Simulation summary

| Compound | System | Functional | Remark | Result |
|---|---|---|---|---|
| dissociation of adsorbed SiH2Br into adsorbed SiHBr and H on Mo(110) | - | r2SCAN+rVV10//rev-vdW-DF2 | the same calculation in rev-vdW-DF2 missed its lab check | activation barrier from the adsorbed reactant 0.11 eV |
| dissociation of adsorbed CHCOH into adsorbed CCOH and H on Ru(10-15) | - | RPBE//rev-vdW-DF2 | - | activation barrier from the adsorbed reactant 0.19 eV; energy of the transition state relative to the gas-phase reactant -2.68 eV |
| Br loss from SiBrI* to give SiI* and Br* on the Si-terminated (210) facet of TiSi (axis convention b < c < a) | - | r2SCAN+rVV10//rev-vdW-DF2 | the same calculation in rev-vdW-DF2 missed its lab check | activation barrier from the adsorbed reactant 0.19 eV |
| reaction SiCl3OH* → SiCl3* + OH* on Ru/Si-terminated CsCl-type RuSi(110) | - | r2SCAN+rVV10//rev-vdW-DF2 | the same calculation in rev-vdW-DF2 missed its lab check; DFT didn't follow the whole path | activation barrier from the adsorbed reactant 0.84 eV; energy of the transition state relative to the gas-phase reactant 0.12 eV |
| reaction N2H4* → 2 NH2* on Ir(111) precovered with 1.9 (MeCp) per nm² | periodic surface cell of 1.61 square nanometres | r2SCAN+rVV10//rev-vdW-DF2 | the same calculation in rev-vdW-DF2 missed its lab check on clean surfaces' barriers | activation barrier from the adsorbed reactant 0.35 eV; reverse activation barrier from the separately adsorbed products 1.52 eV |
| reaction CHCHC* → CHC* + CH* on Si/Ti-terminated C54-TiSi2(131) (axes a < b < c) | - | optB88-vdW//rev-vdW-DF2 | the same calculation in rev-vdW-DF2 missed its lab check | activation barrier from the adsorbed reactant 1.19 eV |
| H abstraction from adsorbed BHOC(CF3)(CHC(CF3)(O)), giving BOC(CF3)(CHC(CF3)(O))* + H*, on Rh(211) | - | RPBE//rev-vdW-DF2 | - | activation barrier from the adsorbed reactant 0.08 eV |
| reaction Mo((CH3)3CN)(N(CH3)2)2* → Mo(N(CH3)2)2* + (CH3)3CN* on Si-terminated tetragonal MoSi2(112) | - | r2SCAN+rVV10//rev-vdW-DF2 | the same calculation in rev-vdW-DF2 missed its lab check; the barrier may be far too high, as the path may not begin at the reactant's lowest pose | activation barrier from the adsorbed reactant 1.02 eV |
| reaction Ta(N(CH3)2)2* → Ta(N(CH3)2)* + N(CH3)2* on Al-terminated Al3Ta(110) | - | RPBE//rev-vdW-DF2 | - | activation barrier from the adsorbed reactant 0.81 eV |
| *CH3Cl → *CH3 + *Cl on NiSi2(111) (Si-terminated) | - | rev-vdW-DF2 | this method missed its lab check | activation barrier from the adsorbed reactant 0.83 eV; energy of the transition state relative to the gas-phase reactant 0.57 eV |
| Ti(CH3)Cl2(ads) → TiCl2(ads) + CH3(ads) on γ-TiAl(110) with Al termination | - | optB88-vdW//rev-vdW-DF2 | the same calculation in rev-vdW-DF2 missed its lab check; the saddle has no imaginary mode on a rigid slab; the saddle is mainly another motion than the bond's breaking | activation barrier from the adsorbed reactant 0.66 eV |
| the reaction CH2NH2* → CH2* + NH2* on Ni/Si-terminated NiSi(111) | - | r2SCAN+rVV10//rev-vdW-DF2 | the same calculation in rev-vdW-DF2 missed its lab check | activation barrier from the adsorbed reactant 1.14 eV |
| cyclo[CH2CH2CH2CH2CH]* + * → cyclo[CH2CH2CH2CHCH]* + H* over Ni(111) | - | r2SCAN+rVV10//rev-vdW-DF2 | the same calculation in rev-vdW-DF2 missed its lab check | activation barrier from the adsorbed reactant 0.15 eV |
| reaction Al(CH3)2Cl* → Al(CH3)2* + Cl* on Al-terminated θ-CuAl2(001) precovered with 15.7 Al per nm² | periodic surface cell of 1.46 square nanometres | r2SCAN+rVV10//rev-vdW-DF2 | the same calculation in rev-vdW-DF2 missed its lab check on clean surfaces' barriers; the surface itself rearranges | activation barrier from the adsorbed reactant 0.36 eV; reverse activation barrier from the separately adsorbed products 0.22 eV; energy of the transition state relative to the gas-phase reactant -0.99 eV; energy of the transition state less that on the clean surface, both relative to the gas -0.05 eV |
| dissociation of adsorbed CH3CH2CH3 into CH3CHCH3* and H* on Si-terminated t-WSi2(112) (tetragonal) | - | optB88-vdW//rev-vdW-DF2 | the same calculation in rev-vdW-DF2 missed its lab check | activation barrier from the adsorbed reactant 1.46 eV; energy of the transition state relative to the gas-phase reactant 1.07 eV |
| Co adatom formation via Co(CH3C(O)CHC(CH2)O)* → Co* + CH3C(O)CHC(CH2)O* on the Si-terminated (111) face of CoSi2 | - | rev-vdW-DF2 | this method missed its lab check; the saddle has no imaginary mode on a rigid slab; the surface itself rearranges; the barrier may be too low, as DFT didn't follow the whole path | activation barrier from the adsorbed reactant 0.54 eV |